At the AM05 level, Ca substituting for Na in NaLa2RuO6 [P21/c] (1 in 4) (remark: not the ground state; doubtful: it includes the strain energy of another functional's geometry) shows a ΔE<sub>sub</sub> of -2.61 eV.
According to TM, Ag<sub>In</sub> in B1 indium(III) arsenide (1 in every 16 substituted) (remark: doubtful: it includes the strain energy of another functional's geometry) has a ΔE<sub>sub</sub> of 0.86 eV.
At the TM level, Br<sub>Se</sub> in Pt<sub>3</sub>Bi<sub>2</sub>Se<sub>2</sub> [I2<sub>1</sub>3, #199] (1 in every 8 substituted) (remark: doubtful: it includes the strain energy of another functional's geometry) shows a ΔE<sub>sub</sub> of 0.65 eV.
According to OFR2, Al substituting for In in rock-salt InP [Fm-3m] (1 in 16) (remark: doubtful: it includes the strain energy of another functional's geometry) has a ΔE<sub>sub</sub> of -0.37 eV.
According to r²SCAN, P substituting for B (site 1 of 5) in MgB7 [C2/m] (1 in 56) has a ΔE<sub>sub</sub> of 3.54 eV.
At the SevenNet-0 (machine-learned potential) level, Ga substituting for Al in PdAl [P213] (1 in 16) shows a ΔE<sub>sub</sub> of 0.52 eV.
At the SevenNet-l3i5 (machine-learned potential) level, Ga<sub>Ge</sub> in HfCoGe [P4/nmm, #129] (1 in every 8 substituted) shows a ΔE<sub>sub</sub> of 0.34 eV.
According to HSE, Te<sub>I</sub> in Na<sub>2</sub>TcI<sub>6</sub> [R-3, #148] (1 in every 24 substituted) (remark: doubtful: it includes the strain energy of another functional's geometry) has a ΔE<sub>sub</sub> of -0.22 eV.
According to SevenNet-l3i5 (machine-learned potential), Sn<sub>In</sub> (site 2 of 3) in In<sub>3</sub>Ga<sub>2</sub>Al<sub>3</sub>As<sub>8</sub> [P222, #16] (1 in every 6 substituted) has a ΔE<sub>sub</sub> of 0.55 eV.
At the GGA-PBEsol level, In<sub>Pd</sub> (site 3 of 3) in La<sub>2</sub>Pd<sub>4</sub>GaAs<sub>3</sub> [C222, #21] (1 in every 12 substituted) shows a ΔE<sub>sub</sub> of 1.63 eV.
According to PET-OMAD-S (machine-learned potential), As<sub>Te</sub> (site 1 of 2) in LaYCu<sub>2</sub>O<sub>2</sub>Te<sub>2</sub> [P4mm, #99] (1 in every 8 substituted) has a ΔE<sub>sub</sub> of 0.48 eV.
At the GGA-PBEsol level, Ga<sub>Si</sub> in Zr<sub>2</sub>TaSiC<sub>4</sub> [P3m1, #156] (1 in every 4 substituted) shows a ΔE<sub>sub</sub> of 0.32 eV.
According to TM, Se<sub>O</sub> (site 1 of 2) in molybdenum dioxide (MoO<sub>2</sub>) [R3m, #160] (1 in every 24 substituted) (remark: doubtful: it includes the strain energy of another functional's geometry) has a ΔE<sub>sub</sub> of 2.37 eV.
According to GGA-PBEsol, C substituting for N in ZrTiN [Pmn21] (1 in 8) has a ΔE<sub>sub</sub> of 2.18 eV.
At the HSE level, B<sub>N</sub> (next to 4 Ti and 2 Zr) in ZrTi<sub>2</sub>MoN<sub>2</sub> [P2/m, #10] (1 in every 8 substituted) shows a ΔE<sub>sub</sub> of 3.45 eV.
At the r²SCAN level, Cu<sub>Ag</sub> in Mg<sub>2</sub>AgInSe<sub>4</sub> [Cm, #8] (1 in every 4 substituted) shows a ΔE<sub>sub</sub> of -0.03 eV.
At the BLYP level, Ir<sub>Pt</sub> in Pt<sub>2</sub>B [P6<sub>3</sub>/mmc, #194] (1 in every 16 substituted) (remark: doubtful: it includes the strain energy of another functional's geometry) shows a ΔE<sub>sub</sub> of 0.32 eV.
At the PET-OMat-S+D3(BJ) (machine-learned potential) level, Sn<sub>As</sub> (site 1 of 2) in InGa<sub>5</sub>P<sub>3</sub>As<sub>3</sub> [Pmm2, #25] (1 in every 6 substituted) shows a ΔE<sub>sub</sub> of 1.41 eV.
At the BEEF-vdW level, Bi<sub>Ta</sub> in CuAl2-type Ta<sub>2</sub>Ni (1 in every 16 substituted) (remark: doubtful: it includes the strain energy of another functional's geometry) shows a ΔE<sub>sub</sub> of 1.67 eV.
According to GGA-PBEsol, P<sub>N</sub> in ScZrN [P3m1, #156] (1 in every 9 substituted) has a ΔE<sub>sub</sub> of 1.87 eV.
At the GGA-PBEsol level, Al substituting for Si (next to 1 Ge, 4 Si and 5 W) in WGeSi [P4mm] (1 in 16) shows a ΔE<sub>sub</sub> of 0.17 eV.
At the r²SCAN level, As<sub>Bi</sub> in Pt<sub>5</sub>GaBi [P4/mmm, #123] (1 in every 4 substituted) shows a ΔE<sub>sub</sub> of -0.14 eV.
According to GGA-PBEsol, Ge substituting for Al (site 4 of 4) in CaMg3Al8 [P3m1] (1 in 24) has a ΔE<sub>sub</sub> of -0.13 eV.
At the GGA-PBEsol level, Br<sub>Te</sub> in Ag<sub>2</sub>ZnGeTe<sub>4</sub> [I-42m, #121] (1 in every 16 substituted) shows a ΔE<sub>sub</sub> of -0.36 eV.
According to GGA-PBEsol, Se<sub>Ge</sub> in α-PbO2-type germanium oxide (1 in every 8 substituted) has a ΔE<sub>sub</sub> of 4.27 eV.
According to HSE, Ni substituting for Ir in SrCaIr2Si2 [P4mm] (1 in 8) has a ΔE<sub>sub</sub> of 1.18 eV.
At the PET-OMAD-S+D3(BJ) (machine-learned potential) level, In substituting for Cd (site 3 of 3) in CdHgTe2 [P3m1] (1 in 9) shows a ΔE<sub>sub</sub> of 0.23 eV.
According to r²SCAN+D3(BJ), Cu<sub>Ni</sub> in CdI2-type nickel dioxide (1 in every 9 substituted) has a ΔE<sub>sub</sub> of 2.34 eV.
According to r²SCAN, S<sub>P</sub> (next to 1 B) in Ga<sub>2</sub>B<sub>3</sub>P<sub>5</sub> [Imm2, #44] (1 in every 15 substituted) has a ΔE<sub>sub</sub> of 0.52 eV.
According to HSE, Pb<sub>Ca</sub> in Ca<sub>2</sub>Ga<sub>2</sub>O<sub>5</sub> [Ima2, #46] (1 in every 8 substituted) has a ΔE<sub>sub</sub> of 4.90 eV.
At the MACE-MPA-0 (machine-learned potential) level, Pd<sub>Ni</sub> in HfNi<sub>4</sub>Au [F-43m, #216] (1 in every 16 substituted) shows a ΔE<sub>sub</sub> of 0.18 eV.
At the r²SCAN level, As<sub>Al</sub> in NiAs-type aluminium phosphide (1 in every 18 substituted) shows a ΔE<sub>sub</sub> of 1.87 eV.